formula  symmetry  case  theory  remark  result
m-hafnia  -  nickel at the hafnium position, total magnetization (μB): 2 for q = -2, 1 for q = -3  HSE06  the carrier changes its orbital on the way; one vibration describes it poorly; the host also self-traps holes; from an extrapolated curve; such barriers missed their lab check, and real ones can be far lower  activation barrier for capture of a hole at charge -3, Marcus model 2.34 eV
HZO  Pc  platinum at the hafnium position, total magnetization (μB): 0 for q = 0, 1 for q = -1  HISS  such barriers missed their lab check, and real ones can be far lower  Marcus barrier for conduction-band electron capture by the 0 charge state 0.20 eV
zinc-blende InP  F-43m  vacancy of P, net spin 1 μB at charge +2 and 0 μB at charge +1  HISS  one charge is never the lowest (negative U); one vibration describes it poorly; other motions may carry the capture; from an extrapolated curve; such barriers missed their lab check, and real ones can be far lower  Marcus barrier for conduction-band electron capture by the +2 charge state 0.15 eV
zinc-blende gallium phosphide  F-43m  gold at the gallium position, total magnetization (μB): 2 for q = 0, 1 for q = -1  HISS  the spin is unsure; such barriers missed their lab check, and real ones can be far lower  activation barrier for capture of a hole at charge -1, Marcus model 0.40 eV
diamond-cubic germanium  Fd-3m  substitutional mercury atom, total magnetization (μB): 2 for q = 0, 1 for q = -1  r2SCAN  the spin is unsure; less sure for a partly filled level; depends on the cell's size; a real capture probably passes through an excited state; the carrier changes its orbital on the way; such barriers missed their lab check, and real ones can be far lower  Marcus barrier for conduction-band electron capture by the 0 charge state 1.04 eV; activation barrier for capture of a hole at charge -1, Marcus model 0.08 eV
silicon-I  -  interstitial nickel complexed with a substitutional boron atom, total magnetization (μB): 1 for q = 0, 0 for q = -1  r2SCAN  other motions may carry the capture; the carrier changes its orbital on the way; one vibration describes it poorly; from an extrapolated curve; such barriers missed their lab check, and real ones can be far lower  Marcus barrier for conduction-band electron capture by the 0 charge state 0.35 eV
hexagonal La2O3  P-3m1  vacancy of La, net spin 0 μB at charge -1 and 1 μB at charge -2, in a metastable form at charge -2  HISS  a lower electronic state was found; one charge is never the lowest (negative U); the carrier changes its orbital on the way; one vibration describes it poorly; such barriers missed their lab check, and real ones can be far lower  Marcus barrier for conduction-band electron capture by the -1 charge state 0.00 eV
4H-silicon carbide  -  silicon divacancy, kk configuration on Si sites, total magnetic moment 2 μ_B for q = 0 and 3 μ_B for q = -1  r2SCAN  the same atoms are lower as another defect; the spin is unsure; may be a broken-symmetry spin state; other motions may carry the capture; such barriers missed their lab check, and real ones can be far lower  Marcus barrier for conduction-band electron capture by the 0 charge state 0.75 eV
low quartz (silica)  -  silicon–oxygen divacancy, net magnetization 0 μB (q = +2), 1 μB (q = +1), metastable geometry for q = +1  DD-r2SCAN  one charge is never the lowest (negative U); such barriers missed their lab check, and real ones can be far lower  Marcus barrier for conduction-band electron capture by the +2 charge state 0.84 eV; classical barrier to hole trapping by the defect in charge state +1, from configuration-coordinate curves 1.76 eV; activation barrier for capture of a hole at charge +1, Marcus model 0.59 eV
beta-Si3N4  P63/m  Ag on Si's site, net spin 2 μB at charge -1 and 1 μB at charge -2  DD-r2SCAN  such barriers missed their lab check, and real ones can be far lower  activation barrier for capture of a hole at charge -2, Marcus model 1.29 eV
β-Ga2O3  C2/m  N on O's site, on the O site with 3 Ga neighbours at a mean 1.91 Å, net spin 0 μB at charge +3 and 1 μB at charge +2, in a metastable form at charge +3  r2SCAN  one charge is never the lowest (negative U); a lower electronic state was found; one charge would lose its carrier to a band; the host also self-traps holes; from an extrapolated curve; such barriers missed their lab check, and real ones can be far lower  activation barrier for capture of a hole at charge +2, Marcus model 0.43 eV
monoclinic zirconium dioxide  P2_1/c  interstitial fluorine, net magnetization 1 μB (q = 0), 0 μB (q = -1), metastable geometry for q = 0  DD-r2SCAN  the host also self-traps holes; such barriers missed their lab check, and real ones can be far lower  activation barrier for capture of a hole at charge -1, Marcus model 0.00 eV
C  Fd-3m  As on C's site, net spin 0 μB at charge +1 and 1 μB at charge 0  HSE06  such barriers missed their lab check, and real ones can be far lower  Marcus barrier for conduction-band electron capture by the +1 charge state 0.01 eV
wurtzite GaN  P63mc  Ru on Ga's site, net spin 3 μB at charge 0 and 4 μB at charge -1, in a metastable form at charge 0  DD-r2SCAN  a lower electronic state was found; the spin is unsure; the carrier changes its orbital on the way; such barriers missed their lab check, and real ones can be far lower  Marcus barrier for conduction-band electron capture by the 0 charge state 0.03 eV; activation barrier for capture of a hole at charge -1, Marcus model 1.08 eV
α-aluminum oxide  -  interstitial oxygen, total magnetization (μB): 1 for q = +1, 0 for q = 0  HISS  the carrier changes its orbital on the way; such barriers missed their lab check, and real ones can be far lower  activation barrier for capture of a hole at charge 0, Marcus model 0.00 eV
bixbyite indium(III) oxide  Ia-3  copper at the indium position, In site with O coordination number 6 and average bond distance 2.18 Å, supercell moment 3 μB for charge +1, 2 μB for charge 0  HISS  the spin is unsure; the carrier changes its orbital on the way; such barriers missed their lab check, and real ones can be far lower  Marcus barrier for conduction-band electron capture by the +1 charge state 0.59 eV